DFT results

Task: estimate the r²SCAN result for CoRuScZr in P4mm.
Answer: average partial charge on scandium by Bader partitioning 1.50 e, average partial charge on zirconium by Bader partitioning 1.44 e, average partial charge on cobalt by Bader partitioning -1.30 e and average partial charge on ruthenium by Bader partitioning -1.65 e

Q: What does r²SCAN give for NbRh₂Sn in I4/mmm?
A: The magnetization M is 0.14 μ_B/atom.

Task: estimate the r²SCAN+rVV10 shifted to the HSE06 gap result for HgInSBr in P3m1.
Answer: refractive index in the long-wavelength limit 2.47, ε_∞ 6.11, refractive index at 589 nm 2.73, optical anisotropy Δn in the long-wavelength limit 0.262, Δn at 589 nm 0.533 and direct absorption edge (α = 1 μm⁻¹) 2.04 eV

Task: estimate the r²SCAN result for CaCuScTe₃ in Cmcm.
Answer: r2SCAN E_g w/o SOC 0.46 eV

Task: estimate the r²SCAN result for LaMgAgGe2 in I-4m2.
Answer: g(E_F) 0.57 per eV per atom

Task: estimate the r²SCAN+U result for manganese tungstate (MnWO₄) in P2/c.
Answer: elastic stiffness constant C44 64.7 GPa, elastic stiffness constant C55 72.2 GPa, elastic stiffness constant C66 35.2 GPa, elastic stiffness constant C15 6.8 GPa, elastic stiffness constant C25 -9.5 GPa and elastic stiffness constant C35 17.5 GPa

Task: estimate the r²SCAN result for EuF₆KRb₂ in P2₁/c.
Answer: VB1–VB2 splitting in the spin channel of the VBM 0.00 eV and energy distance to the opposite-spin VBM 2.01 eV

Task: estimate the r²SCAN result for CoFe₃Ga in Cm.
Answer: elastic stiffness constant C11 336 GPa, elastic stiffness constant C12 95.1 GPa, elastic stiffness constant C13 76.1 GPa, elastic stiffness constant C22 303 GPa, elastic stiffness constant C23 95.8 GPa and elastic stiffness constant C33 309 GPa